DFT results

nitrogen on the oxygen site with added fluorine near the interface of a-SiO2 on a-InGaZnO4, 1.3 Å into the amorphous InGaZnO4 from interface 1 / HISS (remark: one site in one model; shallow levels aren't counted; includes a wider rearrangement of the stack; its depth differs with its charge) / equilibrium charge state for E_F = E_VBM of a-InGaZnO4: 6 e / equilibrium defect charge in the n-type limit, E_F = E_C of amorphous InGaZnO4: -2 e
boundary diffusion of the substitutional-S/Al-site-vacancy pair along the Σ3 (111) symmetric tilt boundary with [1-10] tilt axis in CsCl-type IrAl / PBEsol (remark: not checked against measurements) / migration barrier in the easiest direction minus the bulk's, plus the segregation energy: -0.68 eV
SiO2(101) (α-cristobalite, 4.9 single silanols/nm²), band of the C-C stretch of CH bonded to two C and Hf (the lower in wavenumber of 2 such; 2 modes per cell) at the reacting site after the step O-H* + HfCp2Me2 → O-Hf(C5H5)2Me* + CH4, 1.6 nm² cell / r²SCAN+rVV10 (remark: the product may have lower forms) / mean internuclear distance r of the bonds taking part in the stretch: 1.415 angstrom / Cartesian harmonic force constant k coupling the two atoms along their bond: 29.3 eV/Å² / relative contribution of the named vibration to the band: 80 %
Mn atom dissolved interstitially in amorphous Si3N4, charge 0, mean over cells' lowest sites / DD-PBE0 on r²SCAN geometries (remark: not checked against measurements; a learned potential made the glass; the guest binds to a flaw of the glass in some cells; this method may prefer other sites) / solution energy relative to a free manganese atom: -2.65 eV
bare monoclinic HfO2(-111), one impact of a neutral 25 eV N atom, incident along the normal, aimed at a point 0.1 Å from the highest Hf atom, on a line that passes 1.69 Å from O at the top and 0.10 Å from Hf 0.9 Å below the top, slab at 0 K, at the moment of the greatest force on the projectile / PBEsol on r²SCAN geometries (remark: not checked against measurements; one trajectory, not a mean) / PE vs. resting slab + distant projectile: 21.86 eV
amorphous InGaO_x (In/Ga = 3/1), Ga atom (bonded to 5 O at 1.82 to 2.02 Å), defect-free, quenched sample 8 / HSE06 on r²SCAN geometries (remark: such values missed their lab check; a learned potential made the glass; the sign means little, as η is near 1) / C_Q(⁷¹Ga): 5.2 MHz
α-aluminium oxide, Os atom occupying an Al lattice site, charge -2, spin 1/2, about C1 symmetry, nucleus: O with 3 Al at 1.74 to 1.89 Å and 1 Os at 2.39 Å, 2.39 Å from the atom with the most spin / DD-PBE0 on HSE06 geometries (remark: this charge is never the stable one) / ¹⁷O A_iso: -146 MHz / ¹⁷O dipolar hyperfine coupling T (A∥ = a_iso + 2T): -20.8 MHz / ¹⁷O quadrupolar coupling constant C_Q: 2.20 MHz / local spin population from Voronoi analysis: 0.142 electrons
Ge(100)-(2×1):H,OH with one of each on every dimer and all OH along the same edge of the row, Si atom (in C4H12NSi; bonded to 2 H and N, and to O of the surface) of the adsorbed product of the step O-H* + SiH2(NEt2)2 → O-SiH2(NEt2)* + HNEt2, coverage 0.78 per nm² / r²SCAN ΔSCF on r²SCAN+rVV10 geometries (remark: not checked against measurements; the product may have lower forms) / ΔBE Si 2p3/2 vs. isolated SiH2(NEt2)2 molecule (Si bonded to 2 H and 2 N): -0.25 eV / initial-state part of the Si 2p3/2 shift (relative to Si bonded to 2 H and 2 N in gaseous SiH2(NEt2)2): 1.05 eV / final-state (screening) part of the Si 2p3/2 shift (relative to Si bonded to 2 H and 2 N in gaseous SiH2(NEt2)2): -1.30 eV